Crystal, Space group, System, Functional, Remark, Result
Cu23Ag17, P1, -, "r2SCAN, with independent particles", -, film extinction coefficient at 248 nm 1.79; thin-film refractive index (n) at λ = 248 nm 1.22
Ti₄NbIn₃, #139, -, "r2SCAN, from the optical spectrum", -, plasma frequency of the conduction electrons 1.98 eV
Sn₃Te₄, #221, -, HSE06, -, enthalpy of formation -0.06 eV atom⁻¹
CdZnSn₂As₄, #82, temperature: 300, Boltzmann equation in the hybrid HSE06+D3, -, "direction-averaged lattice thermal conductivity κ_lat at 300 K from the HSE06 phonon BTE 11.35 W m⁻¹ K⁻¹; lattice thermal conductivity along the least conductive direction at 300 K (BTE, HSE06) 11.15 W m⁻¹ K⁻¹; anisotropy factor κ_lat(max)/κ_lat(min) at T = 300 K from the BTE with the HSE06 hybrid functional 1.03; average phonon broadening relative to mode frequency at 300 K from the BTE with the HSE06 hybrid functional 1.12 %; relative coherence contribution to the lattice thermal conductivity at 300 K (BTE, HSE06) 0.84 %"
Ta₄CN, #164, (0001) slab, r2SCAN, -, work function φ 4.83 eV
HfNi2Al5, I4/mmm, -, r2SCAN+rVV10, -, enthalpy of formation -0.57 eV atom⁻¹
InAlTe2, I4/mcm, (110) surface, r2SCAN, -, ionization potential (IP) 4.64 eV
Ti₂SnO₆, #162, -, HSE06, -, computed electronic band gap 3.50 eV
AgMg₂InSe₄, #8, -, "derived from AMSET without the carriers' screening of phonons (r2SCAN's bands fitted to HSE06's, with spin-orbit coupling), and from the phonons' Boltzmann equation (r2SCAN+rVV10)", -, maximum n-type thermoelectric figure of merit at 600 K (κL scaled from 300 K) 0.313
SrErCd4, P6/mmm, -, r2SCAN, -, shear modulus 28 GPa; Young modulus 69 GPa
BeB₂C₂, #59, "temperature: 300, grain: 20, mass of: Be, mass: 40.0", "Boltzmann equation in r2SCAN, with Be's mass set to 40", -, "directionally averaged κL at 300 K from the r2SCAN phonon BTE with one element's mass altered 52.36 W m⁻¹ K⁻¹; lattice thermal conductivity along the most conductive direction at 300 K (BTE, r2SCAN, atomic mass of one element changed) 64.46 W m⁻¹ K⁻¹; smallest principal component of the lattice thermal conductivity tensor at 300 K from the Boltzmann transport equation with r²SCAN and a modified mass for one element 32.13 W m⁻¹ K⁻¹; lattice thermal conductivity anisotropy κ_max/κ_min at 300 K with one element's mass changed (BTE, r2SCAN) 2.01; r2SCAN BTE isotope-pure κph at T = 300 K, averaged over directions, with one element assigned a different mass 57.58 W m⁻¹ K⁻¹; average frequency-normalised phonon broadening at 300 K from Boltzmann transport in r2SCAN with a modified mass for one element 0.83 %"
CdZn₂S₃, #9, -, HSE06, -, magnetization M 0.00 Bohr magnetons per atom
ZnHPO₄·H₂O, #1, -, r2SCAN+rVV10, -, compression modulus 41 GPa
MnFe2, Cmcm, -, r2SCAN, -, crystallographic density Dx 7.05 g/cm³; formation energy ΔEcp relative to the most competing phases 161 meV/atom; cohesive energy of the solid 4.03 eV atom⁻¹; density of states at the Fermi level 0.61 per eV per atom
SbSe₂, #12, -, "MPB, on r2SCAN+rVV10 with the gap of HSE06", the shortest wavelength that was tried, short-wavelength limit of anomalous group-velocity dispersion in a waveguide 1160 nm
Sr₃SbBr₃, #221, -, r2SCAN+rVV10, -, "BTE-calculated LTC along the a axis at 300 K using r2SCAN 1.99 W m⁻¹ K⁻¹; κph(300 K) parallel to b from the Peierls–Boltzmann equation at the r²SCAN level 1.99 W m⁻¹ K⁻¹; r2SCAN BTE lattice thermal conductivity along c at 300 K 1.99 W m⁻¹ K⁻¹; r2SCAN BTE mean free path Λ50 at 50% thermal conductivity accumulation at 300 K 8.2 nm; isotopically pure average lattice thermal conductivity at 300 K (r2SCAN, BTE) 2.00 W m⁻¹ K⁻¹; r2SCAN BTE 4ph share of heat-carrying phonon scattering at T = 300 K 28.4 %"